Simulation summary

PBEsol run on SrCaIr2Fe2Sn4 (C222) (remark: not the ground state) finished: magnetic moment = 0.38 μB/atom